Simulation summary

Sc4AuPSe2 (space group P2/m) / r²SCAN / Fermi-level DOS projected onto Sc 3d orbitals (per eV per Sc atom): 0.85 / Fermi-level DOS projected onto Au 5d orbitals (per eV per Au atom): 0.052 / Fermi-level DOS projected onto P 3p orbitals (per eV per P atom): 0.066 / Fermi-level DOS projected onto Se 4p orbitals (per eV per Se atom): 0.071
CrPS (space group P2$_{1}$3) / r²SCAN / energy above hull (E$_{hull}$): 76 meV atom⁻¹ / atomisation energy per atom: 3.94 eV per atom / volumetric mass density: 3.89 g/cm^3
Sr$_{4}$PdPt (space group P4/mmm) / r²SCAN / avg. Bader vol. (Sr): 24.3 Å3 / avg. Bader vol. (Pd): 52.1 Å3 / avg. Bader vol. (Pt): 53.4 Å3
Sc$_{2}$AuZn (space group P4/mmm) / r²SCAN / modulus of the zinc nuclear quadrupole coupling e²Qq/h: 6.62 MHz / highest-frequency Zn NQR line: 1.99 MHz
Ba2AlCr2F11 (space group P32) / r2SCAN+U / energy separation to the next valence band of the same spin: 0.00 eV / energy separation between the spin-up and spin-down valence-band maxima: 0.01 eV
Pu(BH$_{4}$)$_{3}$ (space group Fm-3c) / r2SCAN shifted to the HSE06 gap / refractive index in the long-wavelength limit: 1.60 / high-frequency dielectric constant: 2.54 / refractive index at 589 nm: 1.62 / Abbe no.: 27 / direct absorption edge (α = 1 μm⁻¹): 3.46 eV / calculated absorption onset relative to the band gap: 0.26 eV
C$_{11}$H$_{19}$NO$_{5}$ (space group P2$_{1}$) / r2SCAN+rVV10 / 2p orbital population per C atom (occupied states): 2.7 / barycentre of the filled part of the C 2p band referenced to the valence band edge E$_{v}$: -4.73 eV / 1s orbital population per H atom (occupied states): 0.7 / barycentre of the filled part of the H 1s band referenced to the valence band edge E$_{v}$: -4.85 eV / 2p orbital population per O atom (occupied states): 4.6 / barycentre of the filled part of the O 2p band referenced to the valence band edge E$_{v}$: -3.63 eV
Fe4Pd15Sb (space group P4/mmm) / r²SCAN / Fermi-level DOS including spin-orbit effects: 0.45 per eV per atom